Simulation summary

* monoclinic GePtTa (space group P2_1/m): DFT-HSE06 (remark: without LO-TO splitting) top zone-centre optical mode 253 1/cm
* orthorhombic Au4HfScSi2 (space group Amm2), (001) plane strained biaxially by -1.6%: optB88-vdW computed E_gap 0.00 eV
* cubic Co4RhTa (space group F-43m): DFT-PBEsol crystallographic density D_x 11.99 g cm⁻³, average nearest-neighbor distance 2.462 angstrom, lattice parameter along the a axis 6.603 angstrom, Rh-site bond length averaged over the 16 nearest neighbours 2.767 angstrom
* rhombohedral Ag3In4 (space group R-3m): PET-OMAD-S (machine-learned potential) atomic volume 21.0 Å³/atom
* trigonal C3Ge2S3SiZn3 (space group P31c): PET-OMat-S (machine-learned potential) speed of sound (shear waves, polycrystal) 3.946 km s⁻¹, θ_D^el 526.4 K
* Au4Ge (space group I4/m): PET-OMAD-S (machine-learned potential) second-order elastic constant C44 18.77 GPa, Poisson's ratio ν_H in the Hill approximation 0.453, longitudinal wave speed c_L in a polycrystal 3.028 km s⁻¹, speed of sound (shear waves, polycrystal) 0.891 km s⁻¹, θ_D^el 117.3 K
* In8As7Sb (space group P-4m2): DFT-HSE06 ΔE_f -0.34 eV/atom
* tetragonal Bi3CsMg4 (space group P4/mmm): DFT-PBEsol ΔE_f -0.39 eV/atom
* orthorhombic Cd6GeLa2Si (space group Amm2): SG4 DOS within ~0.2 eV of E_F 0.288 states/eV per atom
* tetragonal C2LaMn (space group P4_1): optPBE-vdW net magnetization 0.52 μB/atom
* trigonal MoS4Se2W2 (space group P-3m1): PBEsol+DMFT max. long-lived d moment (PM state) 0.133 μ_B, instantaneous d-shell moment (maximum over sites) 1.781 μ_B, quasiparticle mass enhancement factor m*/m_b 1.052
* tetragonal HfO4Si (space group I4_1/amd), -1% uniaxial strain parallel to [001]: DFT-r2SCAN E(ε) − E(0) 1.515 meV atom⁻¹, uniaxial stress σ (positive in tension) -4.282 GPa
* rhombohedral BiFeO3 (space group R3c): PBEsol+SOC (remark: not the ground state) net magnetization 0.63 μB/atom [measured: BiFeO3 (perovskite): saturation moment per atom 0.01 μB (in a saturating field, 5 K, weak ferromagnetism of canted antiferromagnet, epitaxial film, SQUID magnetometry)]
* BaCaMn4Sb4 (space group Pm), on the lattice of BaCaMn4Bi4: PBEsol+DMFT max. long-lived d moment (PM state) 3.693 μ_B, instantaneous d-shell moment (maximum over sites) 3.811 μ_B
* trigonal SrTe3Zn2 (space group P-3m1): DFT-HSE06 (remark: doubtful: it includes the strain energy of another functional's geometry) ΔE_f -0.73 eV/atom
* trigonal AuPt2Sr6 (space group P-31m), (0001) plane strained biaxially by +2.4%: optB88-vdW computed E_gap 0.00 eV
* trigonal In2NTi6 (space group P-3m1), pressurized to 4.5 GPa: SOGGA atomic volume 15.2 Å³/atom
* FeCo3Pd3 (space group Imm2), at 8 GPa: DFT-r2SCAN computed E_gap 0.00 eV
* SrGaTaS5 (space group C2/c): vdW-DF-cx atomic volume 22.9 Å³/atom
* monoclinic NbTe6W2 (space group Cm): r²SCAN+rVV10 Te-site bond length averaged over the 3 nearest neighbours 2.746 angstrom
* monoclinic O5PdS2 (space group C2/c), (010)-plane biaxial strain: +2.4%, cell clamped out of plane: PBEsol+DMFT max. long-lived d moment (PM state) 0.000 μ_B, instantaneous d-shell moment (maximum over sites) 0.793 μ_B
* Sn2H2Cl4 (space group P21/c), +2% biaxial strain in the (001) plane: PBE0 computed smallest direct gap 5.096 eV
* tetragonal AsBiSb2 (space group I-42d): SevenNet-0 (machine-learned potential) atomic volume 27.8 Å³/atom
* trigonal As6B3Ga2In (space group P3m1): DFT-HSE06 (remark: doubtful: it includes the strain energy of another functional's geometry) ΔE_f 0.02 eV/atom
* trigonal Mo2Se3Te5W2 (space group P3m1): HSE06@PBE computed E_gap 1.05 eV
* rhombohedral NaO6ScTi2 (space group R3): DFT-HSE06 (remark: doubtful) harmonic mean of the directional hole effective masses 2.556 m_0
* CoPtFe6 (space group P-6m2): DFT-r2SCAN (remark: not the ground state) net magnetization 2.44 μB/atom
* tetragonal O6RbSbV2 (space group I-42m): SevenNet-0 (machine-learned potential) atomic volume 12.0 Å³/atom
* orthorhombic GaMn2Zn5 (space group Pbam): DFT-PBEsol lowest ω_opt(Γ) (< 0 if imaginary) 70.59 1/cm
* trigonal Al3AsInSb3 (space group P3m1): DFT-r2SCAN crystallographic density D_x 4.514 g cm⁻³, average nearest-neighbor distance 2.618 angstrom, lattice parameter along the a axis 4.346 angstrom, length of lattice vector c 14.30 angstrom, In-site bond length averaged over the 4 nearest neighbours 2.707 angstrom
* trigonal CuNi (space group P3m1), pressurized to 4 GPa: WC DOS within ~0.2 eV of E_F 1.127 states/eV per atom, average electron speed at the Fermi level 2.533 10⁵ m/s, spin polarization around the Fermi energy -59.22 %, largest atomic spin magnetic moment 0.425 μ_B
* rhombohedral CsGd4Rb3S8 (space group R-3m): DFT-PBEsol bulk modulus B_0 44 GPa